With PET-OMat-S (machine-learned potential), we obtain for monoclinic NiPtAg$_2$O$_4$ (space group P2/m) (under uniaxial strain of +3% in the [010] direction) a volume of 13.7 Å³ per atom. With r2SCAN, we obtain for tetragonal GeSi$_{11}$ (space group P-4m2) a volume of 20.3 Å³ per atom.